Calculations on the band of the torsion of OH2 bonded to La (mixed with the rock of OH2 bonded to La; one mode per cell) at the reacting site after the step La-O-H* + Hf(NMe2)4 → La-O-Hf(NMe2)3* + HNMe2 (earlier: LaCp3 binds at O-H and loses Cp as CpH, then H2O replaces the grafted group's Cp with OH, releasing CpH (twice)) on α-cristobalite SiO2(101) with 4.9 single silanols per nm² (1.6 nm² cell) with PBEsol (remark: not checked against measurements; another conformer than in r2SCAN+rVV10; other bonds also changed, which the equation doesn't show; the product may have lower forms; rough, from few k-points) yield an infrared intensity (per cell, summed over both in-plane directions) of 51 km/mol.